Calculated properties

Q: What does r2SCAN on r2SCAN+rVV10 geometries give for a surface Al atom (bonded to 8 Al, and to O of the adsorbate; level with the adsorbate-free surface's top heavy atom) beside reacted W(CO)6 (split into C6O5W (on Al) and O (on Al)) on bare Al(111) (coverage 0.91 per nm²) (remark: other products may be lower)?
A: The Bader charge of Al (ground state) is 0.68 e and the Bader charge of Al (with the core hole, counting its charge) is -0.51 e.